formula; system; theory; result
solid C17H45GeN3Si4 (SMILES CC(C)(C)C1=[N+]([Si](C)(C)C)[Ge-]([N]([Si](C)(C)C)[Si](C)(C)C)[N]1[Si](C)(C)C); molecular crystal, space group P21/c, 4 formula units per primitive cell; rev-vdW-DF2; "mean Ge–N bond distance 2.024 angstrom; mean Si–N bond distance 1.756 angstrom; mean Si–C bond distance 1.885 angstrom; shortest intermolecular germanium–hydrogen contact distance 2.99 angstrom; closest intermolecular H···H contact 2.21 angstrom; shortest intermolecular carbon–hydrogen contact distance 2.85 angstrom"
solid CH3GeNO (SMILES O=C=[N][GeH3]); molecular crystal, space group Pnma, 4 formula units per primitive cell; rev-vdW-DF2; "mean Ge–N bond distance 1.892 angstrom; shortest intermolecular germanium–nitrogen contact distance 2.95 angstrom; shortest intermolecular germanium–carbon contact distance 3.44 angstrom; closest intermolecular Ge···Ge contact 4.06 angstrom"
solid Ge3NH9 (SMILES [GeH3][N]([GeH3])[GeH3]); molecular crystal, P1̄ symmetry, primitive-cell Z = 2, hypothetical structure with the Si analogue as template; rev-vdW-DF2; "mean Ge–N bond distance 1.849 angstrom; closest intermolecular Ge···Ge contact 4.09 angstrom; shortest intermolecular germanium–hydrogen contact distance 3.06 angstrom; closest intermolecular H···H contact 2.62 angstrom"